Relaxed structures from a DFT study of Cu on Al's site in InAl3P4 (P-43m)

They can include metastable forms and reference structures, such as a clean host or a free molecule. Learned potentials proposed many of the starting structures, and made any amorphous part.

A periodic cell (Al17CuIn6P24, charge -2), relaxed in r2SCAN:
48
Lattice="-5.5794 -5.5794 5.5794 -5.5794 5.5794 5.5794 -5.5794 0 -11.1589" pbc="T T T"
P -7.035 -1.442 -9.7
Al -8.347 0.022 -8.313
P -7.007 1.498 -7.082
P -9.703 -1.465 -7.021
In -5.638 0.026 -5.621
Al -8.347 2.735 -5.612
Al -8.395 -2.844 -5.545
In -11.194 -0.047 -5.533
P -9.735 -4.082 -4.076
P -12.587 -1.502 -4.077
P -7.04 -1.456 -4.123
P -9.708 1.447 -4.12
Cu -11.162 -2.797 -2.792
Al -5.596 -2.787 -2.795
Al -8.403 -0.033 -2.753
Al -2.792 0.018 -2.789
Al -11.163 2.779 -2.79
P -7.042 -4.126 -1.456
P -9.729 -1.504 -1.502
P -4.127 -1.453 -1.457
P -12.615 1.445 -1.458
P -7.036 1.462 -1.456
P -9.705 4.133 -1.462
In -11.123 -0.047 -0.05
Al -8.402 -2.749 -0.032
In -16.679 0.026 0.037
In -5.584 0.008 0.008
Al -8.379 2.802 -0.006
P -9.708 -4.128 1.441
P -12.617 -1.461 1.44
P -7.039 -1.456 1.465
P -9.714 1.46 1.452
P -4.12 1.452 1.458
P -7.034 4.13 1.458
Al -13.974 0.023 2.734
Al -11.164 -2.785 2.771
Al -5.581 -2.786 2.81
Al -8.371 0.018 2.791
Al -5.568 2.792 2.794
P -7.036 -4.128 4.142
P -9.701 -1.458 4.115
P -7.027 1.461 4.129
P -4.12 4.119 4.121
Al -8.339 -2.747 5.615
In -11.156 0.007 5.569
Al -8.363 2.8 5.588
P -9.707 1.46 7.039
Al -8.338 -0.034 8.332

A periodic cell (Al17CuIn6P24, atomic moments summing to 1.2 μB), relaxed in r2SCAN:
48
Lattice="-5.5794 -5.5794 5.5794 -5.5794 5.5794 5.5794 -5.5794 0 -11.1589" pbc="T T T"
P -7.05 -1.438 -9.682
P -7.072 1.528 -7.092
P -9.707 -1.464 -7.019
In -5.565 0.062 -5.654
Al -8.342 -2.79 -5.575
Al -8.398 2.79 -5.584
In -11.171 -5.514 -5.507
In -11.172 -0.068 -5.514
P -6.996 -1.423 -4.165
P -9.668 -4.05 -4.06
P -9.715 1.445 -4.119
P -12.65 -1.521 -4.042
Cu -11.161 -2.813 -2.794
Al -8.353 -0.01 -2.813
Al -2.791 0.006 -2.789
Al -11.162 2.793 -2.79
P -6.997 -4.124 -1.464
P -9.671 -1.526 -1.535
P -4.117 -1.462 -1.462
P -12.607 1.445 -1.46
P -7.039 1.456 -1.468
P -9.688 4.137 -1.48
In -11.146 -0.069 -0.069
Al -8.345 -2.798 -0.022
In -5.59 -0.006 -0.012
Al -8.372 2.793 -0.011
P -9.694 -4.114 1.439
P -12.612 -1.463 1.438
P -9.7 1.421 1.419
P -7.036 -1.456 1.452
P -4.167 1.453 1.465
P -7.041 4.121 1.462
Al -11.156 -2.793 2.779
Al -5.589 -2.792 2.8
Al -13.918 0.016 2.777
Al -8.37 -0.007 2.791
Al -2.821 0.018 2.801
Al -11.141 2.79 2.756
Al -5.603 2.79 2.825
P -7.049 -4.113 4.145
P -9.704 -1.461 4.126
P -7.041 1.422 4.164
P -4.166 4.155 4.165
Al -8.397 -2.795 5.606
In -11.149 -0.006 5.586
Al -8.37 2.792 5.594
P -9.707 1.456 7.049
Al -8.391 -0.008 8.39

A periodic cell (Al17CuIn6P24, charge +2, atomic moments summing to 1.1 μB), relaxed in r2SCAN:
48
Lattice="-5.5794 -5.5794 5.5794 -5.5794 5.5794 5.5794 -5.5794 0 -11.1589" pbc="T T T"
P -7.045 -1.427 -9.678
P -7.086 1.586 -7.087
P -9.688 -1.452 -7.027
P -9.757 4.159 -6.978
In -5.532 0.088 -5.652
Al -8.311 -2.766 -5.612
In -11.206 -5.493 -5.519
In -11.162 -0.083 -5.529
Al -8.428 2.822 -5.548
P -6.991 -1.416 -4.18
P -9.666 -3.994 -4.071
P -12.667 -1.585 -4.053
P -9.729 1.425 -4.111
Cu -11.161 -2.801 -2.79
Al -8.349 -0.026 -2.828
Al -2.79 -0.008 -2.792
Al -11.161 2.8 -2.79
Al -5.595 2.785 -2.798
Al -13.973 -0.029 -2.746
P -6.989 -4.105 -1.461
P -9.66 -1.585 -1.521
P -4.109 -1.467 -1.46
P -12.59 1.426 -1.468
P -7.055 1.448 -1.472
P -9.694 4.15 -1.483
Al -8.313 -2.818 0.028
In -11.15 -0.078 -0.049
In -5.596 -0.025 -0.029
Al -8.37 2.794 -0.015
P -12.629 -1.448 1.45
P -9.685 1.414 1.413
P -9.695 -4.106 1.46
P -7.019 -1.455 1.467
P -4.178 1.472 1.459
P -7.045 4.116 1.462
Al -11.128 2.79 2.744
Al -5.567 -2.795 2.796
Al -13.919 0.034 2.807
Al -8.37 -0.019 2.791
Al -2.821 0.033 2.766
Al -5.619 2.787 2.837
P -7.048 -4.105 4.119
P -9.72 -1.458 4.111
P -7.055 1.409 4.176
Al -8.428 -2.82 5.552
In -11.144 -0.02 5.599
Al -8.371 2.789 5.6
P -9.687 1.442 7.055

A periodic cell (Al17CuIn6P24, charge +4), relaxed in r2SCAN with forces of up to 0.13 eV/Å left:
48
Lattice="-5.5794 -5.5794 5.5794 -5.5794 5.5794 5.5794 -5.5794 0 -11.1589" pbc="T T T"
P -7.054 -1.411 -9.638
P -7.126 1.601 -7.106
P -9.699 -1.405 -7.026
P -9.805 4.216 -6.924
In -5.499 0.185 -5.798
Al -8.244 -2.704 -5.719
Al -8.466 2.821 -5.577
In -11.192 -0.099 -5.505
P -6.871 -1.366 -4.335
P -9.521 -3.933 -4.099
P -9.721 1.388 -4.122
P -4.197 1.407 -4.037
Al -8.232 -0.043 -2.992
Cu -11.271 -2.91 -2.913
Al -5.495 -2.636 -2.873
Al -11.115 2.814 -2.827
Al -14.008 -0.035 -2.726
Al -2.815 -0.013 -2.706
Al -5.652 2.745 -2.735
P -9.116 -2.458 -2.23
P -7.331 -3.743 -1.654
P -12.568 1.433 -1.548
P -7.117 1.374 -1.458
P -9.674 4.149 -1.501
P -4.128 -1.447 -1.38
In -5.606 0.016 0.014
Al -8.389 2.791 -0.034
In -0.137 0.119 0.081
In -11.369 0.196 0.203
Al -8.199 -2.98 0.406
P -12.619 -1.513 1.449
P -7.027 -1.38 1.547
P -9.675 1.466 1.467
P -4.228 1.503 1.48
P -7.123 4.103 1.506
Al -13.94 -0.045 2.74
Al -2.861 0.067 2.752
Al -5.587 -2.761 2.857
Al -8.405 0.024 2.861
Al -5.64 2.794 2.894
P -7.098 -4.051 4.148
P -9.793 -1.433 4.11
P -7.079 1.418 4.228
Al -8.478 -2.79 5.598
Al -8.367 2.811 5.636
In -11.027 -0.163 5.834
P -7.138 -1.566 7.136
P -9.71 1.497 7.101

A periodic cell (Al17CuIn6P24, charge -1, atomic moments summing to 0.6 μB), relaxed in r2SCAN:
48
Lattice="-5.5794 -5.5794 5.5794 -5.5794 5.5794 5.5794 -5.5794 0 -11.1589" pbc="T T T"
P -7.031 -1.424 -9.691
Al -8.354 0.058 -8.347
P -7.041 1.553 -7.051
P -9.675 -1.447 -7.036
Al -8.346 -2.817 -5.591
In -5.605 0.06 -5.623
Al -8.395 2.767 -5.566
In -11.131 -5.521 -5.542
In -11.182 -0.074 -5.538
P -9.703 -4.03 -4.109
P -12.621 -1.551 -4.104
P -7.015 -1.447 -4.148
P -9.724 1.424 -4.108
Cu -11.161 -2.799 -2.793
Al -13.927 -0.057 -2.802
Al -8.396 -0.059 -2.776
Al -2.791 0.004 -2.79
Al -11.161 2.787 -2.789
Al -5.607 2.791 -2.804
P -9.702 -1.553 -1.474
P -4.12 -1.459 -1.453
P -12.596 1.424 -1.47
P -7.056 1.441 -1.465
P -9.707 4.153 -1.47
P -7.021 -4.114 -1.447
Al -8.361 -2.774 0.011
In -11.132 -0.071 -0.043
In -5.59 -0.001 0
Al -8.382 2.799 -0.016
P -9.708 1.443 1.435
P -4.144 1.463 1.447
P -9.706 -4.12 1.46
P -7.023 -1.457 1.477
P -12.642 -1.443 1.455
P -7.039 4.123 1.453
Al -5.558 -2.787 2.804
Al -8.371 0.009 2.791
Al -13.966 0.059 2.764
Al -11.155 2.791 2.775
Al -5.589 2.788 2.806
P -7.037 -4.12 4.122
P -9.717 -1.46 4.103
P -4.147 4.127 4.145
P -7.034 1.441 4.151
Al -8.381 -2.776 5.571
In -11.15 0 5.576
Al -8.36 2.799 5.6
P -9.688 1.441 7.047

A periodic cell (Al17CuIn6P24, charge +1, atomic moments summing to 0.6 μB), relaxed in r2SCAN:
48
Lattice="-5.5794 -5.5794 5.5794 -5.5794 5.5794 5.5794 -5.5794 0 -11.1589" pbc="T T T"
P -7.046 -1.419 -9.674
P -7.101 1.59 -7.074
P -9.686 -1.449 -7.027
In -5.54 0.095 -5.659
Al -8.301 -2.773 -5.617
In -11.197 -5.484 -5.509
In -11.167 -0.095 -5.515
Al -8.438 2.815 -5.542
P -6.982 -1.416 -4.185
P -9.646 -3.992 -4.084
P -9.735 1.424 -4.107
P -12.663 -1.576 -4.047
Cu -11.159 -2.84 -2.792
Al -8.351 -0.029 -2.83
Al -2.79 -0.006 -2.791
Al -11.161 2.804 -2.788
Al -5.597 2.784 -2.797
Al -13.971 -0.029 -2.748
P -6.98 -4.113 -1.458
P -9.661 -1.577 -1.526
P -4.113 -1.467 -1.46
P -12.584 1.423 -1.469
P -7.056 1.438 -1.475
P -9.691 4.158 -1.487
In -11.146 -0.093 -0.064
Al -8.316 -2.817 0.006
In -5.596 -0.014 -0.018
Al -8.371 2.795 -0.022
P -12.632 -1.445 1.45
P -9.69 1.412 1.408
P -9.692 -4.103 1.455
P -7.026 -1.461 1.461
P -4.186 1.463 1.457
P -7.044 4.116 1.46
Al -11.125 2.789 2.748
Al -5.569 -2.794 2.795
Al -13.912 0.049 2.799
Al -8.372 -0.02 2.79
Al -2.827 0.048 2.775
Al -5.619 2.787 2.833
P -7.051 -4.101 4.126
P -9.715 -1.466 4.117
P -7.052 1.408 4.178
P -4.184 4.162 4.183
Al -8.426 -2.818 5.576
In -11.144 -0.011 5.591
Al -8.37 2.794 5.606
P -9.687 1.438 7.056

A periodic cell (Al17CuIn6P24, charge +1, atomic moments summing to 1.7 μB), relaxed in r2SCAN:
48
Lattice="-5.5794 -5.5794 5.5794 -5.5794 5.5794 5.5794 -5.5794 0 -11.1589" pbc="T T T"
P -7.05 1.514 -7.089
P -9.729 4.149 -7.003
Al -8.358 -2.773 -5.576
In -5.551 0.043 -5.631
Al -8.383 2.805 -5.582
In -11.186 -5.536 -5.532
In -11.167 -0.042 -5.541
P -7.011 -1.428 -4.156
P -9.697 -4.06 -4.062
P -12.629 -1.519 -4.055
P -9.712 1.45 -4.127
Cu -11.162 -2.796 -2.787
Al -13.961 -0.003 -2.762
Al -8.359 -0.002 -2.818
Al -2.791 0.001 -2.791
Al -11.162 2.793 -2.79
P -7.008 -4.12 -1.464
P -9.688 -1.525 -1.526
P -4.119 -1.46 -1.464
P -12.612 1.452 -1.45
P -7.041 1.455 -1.465
P -9.691 4.126 -1.471
Al -8.35 -2.807 -0.005
In -11.151 -0.041 -0.042
In -5.588 -0.014 -0.017
Al -8.364 2.79 -0.004
P -12.61 -1.457 1.445
P -9.693 1.43 1.429
P -9.699 -4.116 1.45
P -7.037 -1.454 1.451
P -1.47 -1.449 1.47
P -4.157 1.461 1.465
P -7.04 4.122 1.464
Al -11.156 -2.791 2.788
Al -5.586 -2.794 2.791
Al -13.932 0.005 2.796
Al -8.37 -0.008 2.79
Al -2.81 0.007 2.784
Al -11.146 2.789 2.758
Al -5.6 2.791 2.823
P -7.043 -4.116 4.132
P -9.701 -1.456 4.126
P -4.132 -1.46 4.133
P -7.047 1.43 4.154
Al -8.389 -2.806 5.588
In -11.152 -0.013 5.59
Al -8.376 2.788 5.586
P -9.703 1.452 7.044

A periodic cell (Al17CuIn6P24, charge +3, atomic moments summing to 0.6 μB), relaxed in r2SCAN with forces of up to 0.16 eV/Å left:
48
Lattice="-5.5794 -5.5794 5.5794 -5.5794 5.5794 5.5794 -5.5794 0 -11.1589" pbc="T T T"
P -7.051 -1.418 -9.639
P -7.125 1.55 -7.084
P -9.787 4.212 -6.924
In -5.5 0.161 -5.78
Al -8.278 -2.7 -5.68
Al -8.457 2.779 -5.575
In -11.208 -0.057 -5.524
P -6.854 -1.38 -4.348
P -9.713 1.376 -4.101
P -9.548 -3.941 -4.047
P -12.665 -1.52 -4.038
P -4.187 1.399 -4.033
Al -8.238 -0.109 -2.978
Cu -11.277 -2.927 -2.892
Al -5.492 -2.641 -2.89
Al -11.117 2.802 -2.82
Al -2.808 -0.012 -2.707
Al -5.642 2.743 -2.74
P -9.117 -2.406 -2.109
P -7.286 -3.76 -1.657
P -12.6 1.449 -1.532
P -7.111 1.367 -1.471
P -9.663 4.146 -1.506
P -4.127 -1.447 -1.39
In -5.601 0.023 0.019
Al -8.38 2.787 -0.045
In -11.373 0.191 0.187
Al -8.312 -2.921 0.32
P -12.617 -1.518 1.444
P -7.05 -1.4 1.516
P -9.668 1.458 1.451
P -4.208 1.498 1.489
P -7.114 4.119 1.484
Al -13.925 -0.038 2.746
Al -5.605 -2.767 2.846
Al -8.396 0.019 2.848
Al -2.857 0.042 2.791
Al -5.631 2.814 2.875
P -9.79 -1.429 4.114
P -4.15 -1.425 4.137
P -7.099 -4.055 4.16
P -7.074 1.443 4.196
Al -8.453 -2.761 5.629
Al -8.363 2.813 5.625
In -5.696 -5.45 5.679
In -11.069 -0.098 5.781
P -9.714 1.503 7.091
Al -8.416 -0.04 8.406

A periodic cell (Al35CuIn12P48, charge -2), relaxed in r2SCAN:
96
Lattice="5.5794 11.1589 5.5794 5.5794 5.5794 -11.1589 -5.5794 11.1589 -5.5794" pbc="T T T"
P 1.443 18.235 -15.23
Al 2.793 11.151 -13.943
Al 0.001 13.962 -13.948
Al 2.761 22.269 -13.907
P 1.451 15.296 -12.615
P 4.11 18.191 -12.624
In 0.014 11.162 -11.161
Al -2.786 13.944 -11.151
Al 2.777 13.948 -11.173
In -0.057 16.782 -11.211
Al 2.758 19.567 -11.195
In 5.566 22.325 -11.158
Al 2.824 8.406 -11.12
In 5.523 11.107 -11.115
P 4.154 9.643 -9.652
P 1.466 12.613 -9.699
P 7.035 12.591 -9.7
P -1.449 15.277 -9.701
P 4.128 15.272 -9.709
P 1.456 18.186 -9.722
P 7.038 18.179 -9.693
P 4.127 20.855 -9.703
P 7.036 23.767 -9.698
Al 0.018 8.357 -8.371
Cu 5.582 8.354 -8.369
Al 2.82 11.107 -8.414
Al 0 13.935 -8.383
Al 5.581 13.925 -8.371
Al 2.777 16.728 -8.388
Al 8.383 16.728 -8.353
Al 0.001 19.517 -8.39
Al 5.581 19.531 -8.369
Al 2.79 22.312 -8.374
Al 2.818 5.595 -8.316
P 4.136 7.081 -7.089
P 7.01 9.645 -7.085
P 1.459 9.691 -7.033
P -1.452 12.613 -7.047
P 4.121 12.593 -7.045
P 1.454 15.271 -7.039
P 7.033 15.272 -7.031
P 4.12 18.18 -7.049
P 9.701 18.185 -7.019
P 1.451 20.854 -7.035
P 7.036 20.852 -7.036
P 4.123 23.77 -7.04
In 0.012 5.581 -5.571
Al 2.816 8.313 -5.611
In -0.002 11.146 -5.592
In 5.632 11.11 -5.63
Al 2.795 13.925 -5.592
Al 8.382 13.952 -5.563
In -0.009 16.726 -5.58
In 5.591 16.743 -5.571
Al 2.796 19.517 -5.586
In -5.523 11.203 -5.529
Al -2.815 13.891 -5.544
P 1.465 7.027 -4.105
P -1.444 9.686 -4.126
P 4.129 9.694 -4.145
P 1.459 12.605 -4.121
P 7.033 12.612 -4.122
P -1.455 15.273 -4.127
P 4.123 15.268 -4.13
P 9.71 15.298 -4.122
P 1.46 18.188 -4.126
P 7.051 18.183 -4.117
P 4.132 20.851 -4.132
Al 0.001 2.777 -2.765
Al 2.78 5.549 -2.779
Al -0.004 8.348 -2.79
Al 2.795 11.13 -2.804
Al -2.816 11.175 -2.84
Al -0.01 13.937 -2.792
Al 5.583 13.936 -2.789
Al 2.791 16.724 -2.791
Al 0.006 19.522 -2.781
Al 2.799 22.302 -2.786
P -1.459 7.033 -1.457
P 4.121 7.03 -1.465
P 1.452 9.691 -1.454
P 4.108 12.609 -1.465
P 1.451 15.276 -1.451
P -1.464 18.199 -1.466
P 4.121 18.186 -1.462
P 1.457 20.854 -1.458
P 1.452 4.11 -1.432
P 7.024 15.264 -1.447
Al 2.779 8.345 0.005
In -0.012 11.164 -0.013
In 5.577 11.161 -0.002
Al 2.786 13.939 0.008
Al 2.792 19.522 0
P 4.127 9.69 1.45
P 7.038 12.605 1.462
P 4.131 15.272 1.456

A periodic cell (Al35CuIn12P48, atomic moments summing to 1.2 μB), relaxed in r2SCAN with forces of up to 0.13 eV/Å left:
96
Lattice="5.5794 11.1589 5.5794 5.5794 5.5794 -11.1589 -5.5794 11.1589 -5.5794" pbc="T T T"
P 1.478 18.249 -15.207
Al 2.787 11.152 -13.937
Al -0.003 13.959 -13.944
P 4.129 12.593 -12.594
P 1.452 15.293 -12.609
In -0.01 11.178 -11.162
Al 2.787 13.949 -11.161
In -0.017 16.802 -11.212
Al 2.812 19.53 -11.164
In 5.587 5.649 -11.098
Al 2.77 8.384 -11.149
In 5.57 11.113 -11.103
P 4.101 9.633 -9.652
P 1.449 12.625 -9.7
P -1.459 15.306 -9.725
P 4.136 15.278 -9.713
P 1.462 18.195 -9.713
P 4.137 20.866 -9.702
P 7.043 23.784 -9.687
Cu 5.584 8.389 -8.381
Al 2.78 11.143 -8.388
Al -2.794 11.168 -8.363
Al 5.585 13.94 -8.372
Al -0.003 13.968 -8.379
Al 2.794 16.732 -8.384
Al 8.374 16.735 -8.357
Al 0.006 19.527 -8.38
Al 5.579 19.529 -8.369
Al 2.789 22.312 -8.377
P 4.116 7.095 -7.107
P 7.063 9.625 -7.079
P 4.122 12.602 -7.054
P 1.436 9.709 -7.04
P -1.462 12.63 -7.036
P 1.46 15.286 -7.039
P 7.032 15.28 -7.031
P 4.109 18.202 -7.047
P 9.696 18.205 -7.023
P 1.453 20.865 -7.037
P 7.017 20.867 -7.033
P 4.106 23.787 -7.043
Al -2.792 8.378 -5.567
Al 2.788 8.374 -5.605
In 5.593 11.107 -5.645
In -0.005 11.169 -5.578
Al 2.794 13.938 -5.591
Al 8.371 13.948 -5.578
Al -2.783 13.955 -5.553
In 5.565 16.742 -5.592
In 0.015 16.754 -5.581
Al 2.788 19.536 -5.579
P 1.463 7.031 -4.133
P -1.446 9.701 -4.115
P 4.133 9.696 -4.144
P 1.469 12.611 -4.125
P 7.031 12.592 -4.148
P -1.425 15.289 -4.123
P 4.12 15.279 -4.136
P 9.703 15.295 -4.124
P 1.464 18.208 -4.11
P 7.013 18.196 -4.13
P 4.118 20.876 -4.126
Al -0.001 2.793 -2.779
Al 2.787 5.579 -2.788
Al 0.009 8.355 -2.781
Al 2.798 11.144 -2.8
Al -2.777 11.168 -2.781
Al 0.019 13.947 -2.787
Al 5.574 13.937 -2.809
Al -2.778 16.711 -2.777
Al 2.791 16.733 -2.789
Al 8.358 16.754 -2.797
Al 0.005 19.543 -2.771
Al 5.564 19.53 -2.791
P 4.128 7.037 -1.465
P 1.47 9.688 -1.453
P -1.431 12.614 -1.452
P 4.118 12.615 -1.466
P 7.023 15.282 -1.468
P -1.454 18.199 -1.454
P 4.109 18.2 -1.455
P 1.455 4.122 -1.438
P 1.461 15.287 -1.446
P 1.45 20.895 -1.422
Al 2.799 8.356 0.007
In 0.023 11.157 0.002
In 5.578 11.164 -0.003
Al 2.794 13.947 0.003
Al 8.359 13.958 -0.003
In 5.569 16.74 -0.002
In 0.008 16.751 0.008
P 1.468 7.018 1.469
P 4.129 9.705 1.462
P 1.468 12.617 1.468
P 7.032 12.621 1.46
P 4.124 15.283 1.46

A periodic cell (Al35CuIn12P48, charge -1, atomic moments summing to 0.6 μB), relaxed in r2SCAN:
96
Lattice="5.5794 11.1589 5.5794 5.5794 5.5794 -11.1589 -5.5794 11.1589 -5.5794" pbc="T T T"
P 1.473 18.278 -15.255
Al 2.788 11.16 -13.945
Al 0.001 13.974 -13.947
Al 2.771 22.254 -13.928
P 4.117 12.614 -12.61
P 1.45 15.309 -12.612
P 4.109 23.765 -12.623
Al 2.787 8.392 -11.159
In 0.003 11.174 -11.165
Al 2.778 13.95 -11.167
In -0.039 16.8 -11.2
Al 2.797 19.534 -11.151
In 5.577 22.331 -11.153
In 5.607 5.652 -11.113
In 5.537 11.105 -11.127
P 4.133 9.616 -9.686
P 1.471 12.606 -9.697
P 7.036 12.578 -9.698
P -1.448 15.291 -9.712
P 4.131 15.267 -9.706
P 1.462 18.183 -9.698
P 7.041 18.186 -9.696
P 4.137 20.864 -9.694
P 7.038 23.784 -9.695
Cu 5.583 8.356 -8.37
Al 2.812 11.096 -8.401
Al 0.007 13.945 -8.387
Al 5.582 13.918 -8.37
Al 2.789 16.72 -8.375
Al 8.374 16.724 -8.363
Al 0.005 19.522 -8.375
Al 5.58 19.525 -8.368
Al 2.792 22.317 -8.371
Al 2.811 5.624 -8.341
P 4.118 7.118 -7.055
P 7.042 9.603 -7.054
P -1.448 12.616 -7.06
P 1.447 9.696 -7.03
P 4.123 12.581 -7.047
P 1.461 15.267 -7.033
P 7.031 15.269 -7.034
P 4.117 18.186 -7.044
P 9.693 18.195 -7.04
P 1.455 20.862 -7.032
P 7.021 20.865 -7.046
P 4.118 23.787 -7.043
Al 2.79 2.8 -5.579
In 0.003 5.588 -5.579
Al 2.782 8.345 -5.576
Al -2.792 8.378 -5.577
In 5.612 11.095 -5.626
In -0.005 11.16 -5.587
Al -2.782 13.93 -5.586
Al 2.799 13.92 -5.587
Al 8.38 13.952 -5.57
In 0.006 16.736 -5.581
In 5.582 16.738 -5.58
Al 2.793 19.525 -5.582
P 1.447 7.032 -4.102
P -1.458 9.71 -4.122
P 4.129 9.696 -4.128
P 1.463 12.604 -4.118
P 7.034 12.603 -4.135
P -1.438 15.274 -4.133
P 4.124 15.27 -4.131
P 9.707 15.311 -4.122
P 1.461 18.197 -4.118
P 7.033 18.194 -4.129
P 4.128 20.863 -4.133
Al -0.002 2.788 -2.785
Al 2.784 5.564 -2.787
Al -0.013 8.363 -2.783
Al 2.794 11.137 -2.791
Al -2.808 11.196 -2.811
Al 0.004 13.941 -2.788
Al 5.585 13.941 -2.795
Al 2.79 16.728 -2.791
Al -0.002 19.527 -2.777
Al 5.582 19.524 -2.793
Al 2.791 22.312 -2.793
P 1.451 4.121 -1.451
P 4.124 7.029 -1.463
P -1.449 12.613 -1.452
P 4.115 12.615 -1.462
P 7.034 15.288 -1.461
P 4.113 18.197 -1.462
P 1.457 9.687 -1.448
P 1.454 15.283 -1.448
P 1.446 20.878 -1.443
Al 2.784 8.341 0.008
In 0.002 11.153 0
In 5.575 11.161 0
Al 2.789 13.946 0.005
P 4.124 9.691 1.452
P 7.036 12.615 1.454
P 4.124 15.285 1.452

A periodic cell (Al35CuIn12P48, charge +1, atomic moments summing to 0.6 μB), relaxed in r2SCAN:
96
Lattice="5.5794 11.1589 5.5794 5.5794 5.5794 -11.1589 -5.5794 11.1589 -5.5794" pbc="T T T"
P 1.478 18.272 -15.191
Al 2.791 11.163 -13.944
Al -0.004 13.973 -13.949
Al 2.811 16.761 -13.923
P 4.129 12.599 -12.59
P 1.459 15.296 -12.611
In -0.015 11.186 -11.166
Al 2.79 13.959 -11.157
In -0.011 16.806 -11.212
Al 2.824 19.523 -11.159
In 5.568 5.67 -11.087
Al 2.757 8.398 -11.147
In 5.569 11.131 -11.104
P 1.439 12.634 -9.701
P 7.046 12.606 -9.688
P -1.462 15.316 -9.728
P 4.133 15.282 -9.701
P 1.465 18.197 -9.711
P 7.048 18.198 -9.687
P 4.136 20.872 -9.699
P 7.037 23.788 -9.689
P 4.102 9.643 -9.646
Cu 5.573 8.412 -8.376
Al -2.804 11.192 -8.359
Al 2.764 11.162 -8.382
Al 5.586 13.948 -8.369
Al -0.007 13.989 -8.375
Al 2.794 16.741 -8.376
Al 8.377 16.743 -8.356
Al 0.011 19.526 -8.376
Al 5.581 19.534 -8.369
Al 2.784 22.317 -8.378
P 4.118 7.088 -7.115
P 7.083 9.612 -7.1
P 4.126 12.602 -7.053
P 4.11 23.793 -7.052
P 1.434 9.71 -7.042
P -1.467 12.644 -7.026
P 1.463 15.289 -7.032
P 7.034 15.289 -7.034
P 4.113 18.209 -7.042
P 9.695 18.223 -7.019
P 1.449 20.872 -7.037
P 7.018 20.881 -7.037
In 5.577 11.1 -5.653
Al -2.799 8.39 -5.561
Al 2.782 8.379 -5.606
In -0.009 11.182 -5.579
Al 2.794 13.946 -5.585
Al -2.783 13.995 -5.55
Al 8.364 13.955 -5.585
In 5.563 16.746 -5.593
In 0.024 16.771 -5.577
Al 2.787 19.549 -5.58
P 7.029 12.584 -4.167
P 1.453 7.033 -4.141
P -1.446 9.708 -4.117
P 4.136 9.688 -4.146
P 1.471 12.61 -4.128
P -1.414 15.3 -4.121
P 4.118 15.286 -4.132
P 9.695 15.301 -4.126
P 1.464 18.228 -4.105
P 7.004 18.206 -4.131
P 4.107 20.893 -4.12
Al -0.003 2.803 -2.781
Al 2.79 5.596 -2.792
Al 0.007 8.364 -2.778
Al 2.802 11.149 -2.8
Al 5.565 13.933 -2.819
Al 0.024 13.952 -2.785
Al -2.766 16.732 -2.785
Al 2.786 16.747 -2.788
Al 8.34 16.759 -2.804
Al 5.553 19.544 -2.795
Al -0.003 19.562 -2.768
P 4.129 7.043 -1.458
P 1.472 9.692 -1.456
P 4.12 12.616 -1.464
P 7.017 15.278 -1.478
P 4.106 18.215 -1.455
P 1.453 4.138 -1.443
P -1.413 12.611 -1.443
P 1.467 15.289 -1.449
P -1.448 18.208 -1.449
P 1.448 20.913 -1.412
Al 2.798 8.364 0.008
In 0.031 11.151 0.012
In 5.58 11.172 0.001
Al 2.794 13.948 0.004
Al 8.361 13.966 -0.013
In 5.564 16.744 -0.014
In 0.009 16.753 0.005
P 4.127 9.713 1.46
P 7.031 12.64 1.456
P 4.125 15.289 1.455

A periodic cell (Al17CuIn6P24, charge +1, net moment 1 μB), relaxed in HSE06 with forces of up to 0.11 eV/Å left:
48
Lattice="-5.5794 -5.5794 5.5794 -5.5794 5.5794 5.5794 -5.5794 0 -11.1589" pbc="T T T"
P -7.046 -1.422 -9.677
P -7.133 1.602 -7.075
P -9.691 -1.448 -7.025
In -5.541 0.103 -5.669
Al -8.292 -2.769 -5.628
In -11.192 -5.483 -5.502
In -11.17 -0.102 -5.507
Al -8.45 2.829 -5.529
P -6.985 -1.406 -4.193
P -9.626 -3.986 -4.088
P -9.736 1.416 -4.105
Cu -11.16 -2.843 -2.79
Al -8.343 -0.022 -2.825
Al -2.79 -0.008 -2.79
Al -11.158 2.807 -2.792
Al -5.589 2.78 -2.798
Al -13.98 -0.021 -2.743
P -6.977 -4.116 -1.463
P -9.642 -1.577 -1.52
P -4.112 -1.471 -1.46
P -12.578 1.423 -1.477
P -7.052 1.446 -1.471
P -9.691 4.159 -1.486
In -11.142 -0.09 -0.067
Al -8.303 -2.82 0.01
In -5.593 -0.013 -0.023
Al -8.378 2.792 -0.017
P -9.688 -4.108 1.448
P -9.697 1.408 1.41
P -7.018 -1.456 1.462
P -12.62 -1.447 1.451
P -4.189 1.46 1.461
P -7.046 4.11 1.461
Al -11.128 2.795 2.743
Al -5.572 -2.795 2.797
Al -13.91 0.045 2.795
Al -8.372 -0.019 2.789
Al -2.831 0.042 2.77
Al -5.62 2.787 2.837
P -7.048 -4.108 4.129
P -9.721 -1.46 4.12
P -7.046 1.397 4.181
P -4.187 4.166 4.186
Al -8.438 -2.829 5.567
In -11.147 -0.009 5.598
Al -8.364 2.79 5.601
P -7.115 -1.587 7.115
P -9.687 1.445 7.056
